Computed values

At the optPBE-vdW level, tetragonal HfZr2TiO8 (space group P-42m) ((100) plane strained biaxially by +0.5%) shows a mean atomic volume of 11.2 A^3/atom.